Computed values

At the HSE06 level, a Ga vacancy defect adjacent to Al on the Ga site in zinc-blende GaAs (at the global minimum of its migration energy profile) (remark: a rival form or path lies close; the same calculation in r2SCAN missed its lab check) shows a relaxation volume (charge -3, Fermi level at the valence band top) of -13.7 Å³ and a relaxation volume (charge -3, Fermi level at the conduction band bottom) of -69.9 Å³.
According to HSE06 ΔSCF on r²SCAN+rVV10 geometries, a C atom (in C5H3F6O2; bonded to 2 C and O) of reacted hexafluoroacetylacetone (enol) (turned into C5H3F6O2 (with H from the slab, on Si)) on H-terminated Si(111) (one H per top-layer Si atom) (at a coverage of 0.87/nm²) (remark: its lab check passed, but had no case like this; other products may be lower) has a core-level C 1s binding energy (from the vacuum level of the adsorbate-free surface, calibrated to one measured line) of 291.74 eV.